Simulation summary

## In6TeO12 (R-3)
PBEsol+U results
CBM effective mass: 0.17 mₑ

## Ge3C (P-6m2)
PET-OMat-S (machine-learned potential) results
c44: 38.80 GPa